{"compound": "monoclinic ZrO2", "system": "complex formed by yttrium incorporated on the zirconium sublattice and a hydrogen interstitial defect (Y_Zr–H_i), charge -1, spin 1/2, about C1 symmetry, nucleus: H with 1 O at 0.98 Å and 1 Zr at 2.35 Å, part of the defect, 2.35 Å from the atom with the most spin", "method": "HSE06", "remark": "this charge is never the stable one", "isotropic ¹H HFCC a_iso [MHz]": 7.60, "¹H dipolar hyperfine coupling T (A∥ = a_iso + 2T) [MHz]": 2.45, "atomic spin population (Voronoi partitioning) [electrons]": 0.011, "site-projected net spin of s character (PAW sphere) [electrons]": 0.002}
{"compound": "wurtzite AlN", "space_group": "P63mc", "system": "Hf on Al's site next to interstitial H, charge -1, spin 1/2, about C1 symmetry, nucleus: H with 2 Al at 1.80 to 1.81 Å and 1 Hf at 1.86 Å, part of the defect, 1.86 Å from the atom with the most spin", "method": "PBEsol on HSE06 geometries", "isotropic ¹H HFCC a_iso [MHz]": -2.06, "¹H dipolar hyperfine coupling T (A∥ = a_iso + 2T) [MHz]": 2.27, "atomic spin population (Voronoi partitioning) [electrons]": 0.004}